First-principles data

Task: estimate the DFT (r2SCAN) result for YMgRh (P-62m).
Answer: number of 4d electrons per yttrium atom in filled states 2.1, centre of gravity of the occupied Y 4d states with respect to the Fermi energy -2.30 eV, number of 4d electrons per rhodium atom in filled states 8.7 and centre of gravity of the occupied Rh 4d states with respect to the Fermi energy -2.36 eV

Q: What does DFT (r2SCAN) give for Ca3Au9Sn2 (Immm)?
A: The real part of the dielectric function at 633 nm is -14 and the imaginary permittivity ε″ at 633 nm is 15.